DFT results

formula	case	theory	remark	¹⁷O quadrupolar coupling constant C_Q [MHz]
reduced-density amorphous InGaZnO4 (ρ = 5.24 g cm⁻³)	O atom (bonded to 3 In and 1 Zn at 1.93 to 2.45 Å), pristine, quenched model 1	HSE06 on r²SCAN geometries	such values missed their lab check; a learned potential made the glass	3.77